Simulation summary

BiHf (space group Cmcm, orthorhombic) | derived from the RPA on formation and cohesion (on r2SCAN's orbitals) | formation energy of a compound per Bi atom by the RPA: -0.55 eV